Calculated properties

1. iron orthotantalate in P-421m: r2SCAN theoretical density 7.53 g/cc, energy above the lowest-energy combination of other phases 8 meV/atom, atomization energy per atom 6.50 eV per atom
2. Lu8O11 in Cc: PBEsol theoretical density 9.51 g/cc, energy above the lowest-energy combination of other phases 28 meV/atom
3. Bi4Sb3Te in Pm: r²SCAN+rVV10 theoretical density 8.47 g/cc, energy above the lowest-energy combination of other phases 53 meV/atom, atomization energy per atom 2.65 eV per atom, DOS at the Fermi level 0.51 per eV per atom
4. copper trifluoride in Fd-3m: r2SCAN theoretical density 3.25 g/cc, energy above the lowest-energy combination of other phases 26 meV/atom, atomization energy per atom 3.27 eV per atom
5. Mg9W12(OH)2S24Br16 in P3: r2SCAN theoretical density 5.16 g/cc, energy above the lowest-energy combination of other phases 14 meV/atom, atomization energy per atom 4.55 eV per atom
6. Sr4PdO5 in I4/m, no spin: r2SCAN theoretical density 5.63 g/cc, atomization energy per atom 4.89 eV per atom, DOS at the Fermi level 1.097 per eV per atom
7. Nb7Cu3Pb4 in Immm: r²SCAN+U theoretical density 9.64 g/cc, DOS at the Fermi level 0.73 per eV per atom
8. MgAlO(BO3) in Pmc21: r2SCAN theoretical density 3.40 g/cc, energy above the lowest-energy combination of other phases 47 meV/atom, atomization energy per atom 6.23 eV per atom; vs measured: MgAlO(BO3) (sinhalite, Pnma): density 3.48 g/cm³ (single crystal, natural gem, some iron)
9. KAg2SbS4 in I-42m: r²SCAN+rVV10 theoretical density 4.26 g/cc, energy above the lowest-energy combination of other phases 8 meV/atom, atomization energy per atom 3.27 eV per atom
10. La3Cu3Sb4 in I-43d: r2SCAN theoretical density 7.52 g/cc, energy above the lowest-energy combination of other phases -6 meV/atom, atomization energy per atom 4.31 eV per atom
11. In2Ta4O11 in R-3c: r2SCAN theoretical density 8.75 g/cc, atomization energy per atom 6.68 eV per atom
12. Na8GaAl4HSi6BO26F in P1: r2SCAN theoretical density 2.53 g/cc, energy above the lowest-energy combination of other phases 26 meV/atom, atomization energy per atom 5.55 eV per atom
13. PrTaO4 in P21/c: r2SCAN theoretical density 7.94 g/cc, energy above the lowest-energy combination of other phases 14 meV/atom
14. Y2Cu2O2(OH)SeS in R-3m: r²SCAN+rVV10 theoretical density 5.25 g/cc, energy above the lowest-energy combination of other phases 49 meV/atom, atomization energy per atom 5.45 eV per atom, DOS at the Fermi level 0.25 per eV per atom
15. Ba2Sc4Os2SnGe in Pmma: r2SCAN theoretical density 6.70 g/cc, energy above the lowest-energy combination of other phases 6 meV/atom, atomization energy per atom 5.03 eV per atom, DOS at the Fermi level 0.06 per eV per atom
16. chalcopyrite beryllium silicon nitride: r2SCAN theoretical density 3.25 g/cc, energy above the lowest-energy combination of other phases -141 meV/atom, atomization energy per atom 5.91 eV per atom; vs measured: BeSiN2 (wurtzite, P63mc): density 3.24 g/cm³ (X-ray density)